Computed values

RhAl in Pm-3m, free-standing 0.63 nm thick (110) film, 3 atomic layers | RPBE on rescaled r2SCAN geometries (remark: this method missed its lab check on elements' work functions) | work function 4.62 eV
ZrN in Fm-3m, free-standing 1.83 nm thick (100) film, 8 atomic layers | PBEsol on rescaled r2SCAN geometries (remark: this method missed its lab check on elements' work functions) | work function 2.35 eV
SiH3-covered Ru(0001), simulation cell of 1.02 nm² in the surface plane | rev-vdW-DF2 (remark: at best metastable in rev-vdW-DF2) | eΦ at an adsorbate coverage of 2.0 per nm² 4.74 eV | layer-averaged Bader charge of the adsorbates at a surface density of 2.0 nm⁻² 0.26 e | eΦ at an adsorbate coverage of 2.9 per nm² 4.56 eV | layer-averaged Bader charge of the adsorbates at a surface density of 2.9 nm⁻² 0.20 e | eΦ at an adsorbate coverage of 3.9 per nm² 4.43 eV | layer-averaged Bader charge of the adsorbates at a surface density of 3.9 nm⁻² 0.27 e
overlayer of NH on the N-terminated (10-11) surface of ε-TaN, simulation cell of 1.12 nm² in the surface plane | rev-vdW-DF2 (remark: the surface itself rearranges; lies above a mixture of thinner and denser layers in rev-vdW-DF2) | eΦ at an adsorbate coverage of 10.7 per nm² 3.81 eV | layer-averaged Bader charge of the adsorbates at a surface density of 10.7 nm⁻² -0.79 e
lone Ir atom on substrate-free pristine single-layer graphene, adatom at its adsorption site, supercell with 72 sheet atoms | r2SCAN+rVV10 | electron work function at the surface on the atom's side 4.18 eV
NbSi2 in P6222, free-standing 0.84 nm diameter [2-1-10] nanowire, 18 atoms per repeat, as Nb6Si12 | r2SCAN (remark: this method missed its lab check on elements' work functions; partly reconstructed from the ideal cut) | work function 4.59 eV
Ir in Fm-3m, #225, free-standing 1.69 nm diameter [110] nanowire, 43 atoms in one repeat length | PBEsol on rescaled r2SCAN geometries (remark: this method missed its lab check on elements' work functions) | work function 5.44 eV
IrAl in Pm-3m, #221, free-standing 0.21 nm thick (110) film, 1 monolayer | PBEsol on rescaled r2SCAN geometries (remark: this method missed its lab check on elements' work functions) | work function 5.51 eV
MoSi2 in I4/mmm, #139, free-standing 0.59 nm thick (101) film, 6 atomic layers, Si termination top and bottom, bulk-truncated d12(Si–Mo) = 0.99 Å, ordered O adatoms (7.4 nm⁻²) on the top face only | r2SCAN (remark: this method missed its lab check on elements' work functions) | WF (avg. of top and bottom faces) 5.79 eV
pseudomorphic Pd on Cu(110), 1 monolayer | r2SCAN+rVV10 | work function Φ 4.78 eV | minimum interatomic distance between the first monolayer and substrate Cu 2.57 Å | mean Bader charge per first-layer atom -0.21 e | absolute Hirshfeld spin moment per atom of the top layer 0.00 μB | top-layer d-band center, εd − EF -2.00 eV
pseudomorphic Pd on bare TiN(111), ending in Ti, 2 monolayers | r2SCAN+rVV10 (remark: the slab's magnetism may be an artefact) | work function Φ 5.26 eV | minimum interatomic distance between the first monolayer and substrate Ti 2.65 Å | mean Bader charge per first-layer atom -0.56 e | absolute Hirshfeld spin moment per atom of the top layer 0.00 μB | top-layer d-band center, εd − EF -1.39 eV
surface-bound NH on the mixed Co/Si-terminated (110) plane of CoSi2, simulation cell of 1.21 nm² in the surface plane | rev-vdW-DF2 (remark: the surface itself rearranges; at best metastable in rev-vdW-DF2) | eΦ at an adsorbate coverage of 12.4 per nm² 3.02 eV | layer-averaged Bader charge of the adsorbates at a surface density of 12.4 nm⁻² -1.45 e